Simulation summary

Within hybrid DFT (HSE06), rhodium at the antimony position (Rh_Sb) in antimonselite (antimony selenide) (on the 4c site with 5 Se neighbours at a mean 2.84 Å) (remark: this charge state isn't settled) is found to have a d_min(Rh–Se), q = +2 of 2.43 angstrom, a Rh dopant offset from the lattice site at q = +2 of 0.39 angstrom, a d_min(Rh–Se), q = 0 of 2.36 angstrom, a Rh dopant offset from the lattice site at q = 0 of 0.29 angstrom, a d_min(Rh–Se), q = -1 of 2.51 angstrom and a Rh dopant offset from the lattice site at q = -1 of 0.28 angstrom.